We ran transition-state theory on HSE06-D3(BJ)//r2SCAN+rVV10 on the reaction O-SiH2(SiH3)* + NH3 → O-SiH2(NH2)* + SiH4 (co-reactant's ligand exchange; following O-H* + Si3H8 → O-SiH2(SiH3)* + SiH4; the grafted Si is bonded to one O of the surface) on low-cristobalite SiO$_{2}$(101) carrying 4.9 single (Q³) SiOH groups per 100 Å² (cell area 1.63 nm²) (remark: r2SCAN+rVV10 missed its lab check on barriers; a higher saddle may lie on the way) and found that its log10 of the reaction rate per free site (s⁻¹) from the gas phase at 1 Torr and 100 °C is -10.0, its log10 of the reaction rate per free site (s⁻¹) from the gas phase at 1 Torr and 200 °C is -7.5, its log10 of the reaction rate per free site (s⁻¹) from the gas phase at 1 Torr and 300 °C is -5.8, its log10 of the reaction rate per free site (s⁻¹) from the gas phase at 1 Torr and 400 °C is -4.7, its log_10 k(100 °C) for barrier crossing by the adsorbed reactant (k in s⁻¹) is -9.2 and its log_10 k(200 °C) for barrier crossing by the adsorbed reactant (k in s⁻¹) is -4.7.